formula	system	theory	remark	result
F-Si(100) surface (2×1, 1 F on each dimer atom)	etch step F2(g) → F (on a further Si and a further Si) + F (on a further Si), with the surface's Si-Si parted (the first reaction of F2 near the Sn-Si back bond of (*Si)SnF3; once the site has reacted with 2 F2; Sn in place of the reacting Si atom), 1.18 nm² supercell	HSE06-D3(BJ)//r2SCAN+rVV10	its k-points omit Γ, so the gap may be too wide	calculated gap of the thin slab with its surface states (before the step) 2.09 eV; highest occupied level of the slab (before the step, relative to vacuum) -7.55 eV; lowest unoccupied level of the slab (before the step, relative to vacuum) -5.46 eV; calculated gap of the thin slab with its surface states (with the products adsorbed) 1.47 eV
clean, OH-free siloxane surface of α-quartz SiO2(0001)	reaction MeOH → OMe* + H* (dissociative adsorption), 1.44 nm² surface cell	HSE06-D3(BJ)//r2SCAN+rVV10	one edge is a state of the slab's back; the saddle covers only part of the step; the saddle may be that of another motion	calculated gap of the thin slab with its surface states (at the transition state) 6.64 eV